Simulation summary

| Formula | Space group | Case | Functional | Computed band gap [eV] | lab value |
|---|---|---|---|---|---|
| Y2Ge2O5 | P-3m1 | - | GW (G0W0 from PBE) | 1.04 | - |
| BiGaPAs | Pmm2 | - | GGA-PBEsol | 0.00 | - |
| FeNi2Pt | Pmmm | - | GGA-PBEsol | 0.00 | - |
| Ba4Ti3O10 | Cmce | at 3 GPa | GGA-PBEsol | 1.89 | - |
| Cs2Pb2BrCl5 | I4/mmm | - | GGA-PBEsol | 1.68 | - |
| Sn2GeSi | Pmm2 | +2% biaxial strain in the (001) plane | r²SCAN | 0.00 | - |
| Ga2SbAs | P-4m2 | (100) plane strained biaxially by +3% | LDA | 0.00 | unstrained GaAs0.5Sb0.5 (alloy, F-43m): band gap 0.81 eV |
| Al2PAs | R3m | (0001) plane strained biaxially by +2.4% | GW (G0W0 from PBE) | 2.05 | - |
| Th3Si2 | P4/mbm | +1% biaxial strain in the (100) plane | r2SCAN+SOC | 0.00 | - |
| SnPtS4 | P2/m | (100) plane strained biaxially by +0.5% | mBJ | 1.13 | - |
| CdZnS2 | Cm | +1.8% shear strain between [100] and [010] | PBE0@PBE | 3.28 | - |
| Nb2CO2 | - | sheet, +1% biaxial strain in its plane | r²SCAN | 0.00 | - |
| Cd2TeS | P4/mmm | - | GGA-PBE | 0.00 | - |
| SnSi7 | P-43m | -1% biaxial strain in the (001) plane | GW (G0W0 from PBE) | 0.57 | - |
| Ir2NiCu | I4/mmm | in the unit cell of Co2NiCu | GGA-PBE | 0.00 | - |
| Ga4Se3S | R3m | - | LDA | 0.70 | - |